First-principles data

Within HSE06 hybrid DFT, CdPb$_2$Se$_2$Te (P$\bar{3}$m1) is found to have a calculated electronic band gap of 0.95 eV.

The (010) surface of ScTiGe4 (Amm2) (9.3 Å film) was studied in HSE06 hybrid DFT, where its calculated electronic band gap equals 0.00 eV.

Within vdW-DF3-opt1, a (001) thin film of CsNaS$_2$Zn (with a thickness of about 8 Å, orientation given in the ordered crystal's own axes) is found to have a calculated electronic band gap of 1.97 eV.

The (10$\bar{1}$0) facet of InTi$_5$ (P$\bar{6}$2m) (17.5 Å thin film) was studied in BEEF-vdW, where its calculated electronic band gap equals 0.00 eV.

The (010) facet of Al$_3$CuRu$_2$ (Cmmm) (12.5 Å thin film) was studied in DFT-LDA, where its calculated electronic band gap equals 0.00 eV.

Within GGA-PBEsol, NTa (I4$_1$md) is found to have a calculated electronic band gap of 0.55 eV. As measured, NTa (ε, hexagonal, P-62m) has a band gap of 0 eV (a metal, no gap).

Within r²SCAN-L, CrIr$_5$ (P$\bar{6}$2m) is found to have a calculated electronic band gap of 0.00 eV.

Within r²SCAN+rVV10, MnNi2 (I41/amd) is found to have a calculated electronic band gap of 0.00 eV.

Within HISS, a nanosheet of BrHIY (P6$_3$mc) (2 ML) is found to have a calculated electronic band gap of 4.60 eV.

Within HSE12, the (11-20) surface of V4GaGeC2 (P-6m2) (5.9 Å film) is found to have a calculated electronic band gap of 0.00 eV.

Br$_6$K$_2$Ru (C2/m) was studied in GGA-PBEsol, where its calculated electronic band gap equals 0.00 eV.

Within r2SCAN meta-GGA, the (010) facet of Ga$_2$La$_5$ (Ibam) (15.0 Å thin film) is found to have a calculated electronic band gap of 0.00 eV.

The (010) surface of Lu2S2Te (Immm) (10.4 Å film) was studied in HSE06 hybrid DFT, where its calculated electronic band gap equals 2.85 eV.

Within HISS, CoCr$_2$Se$_4$ (C2/m) is found to have a calculated electronic band gap of 0.00 eV.

Ag$_8$Sn$_3$ (C2/m) was studied in HSE06 hybrid DFT, where its calculated electronic band gap equals 0.00 eV.

Within GGA-PBEsol, the (100) facet of AlMn$_5$ (Cmmm) (3.9 Å thin film) (remark: doubtful) is found to have a calculated electronic band gap of 0.00 eV.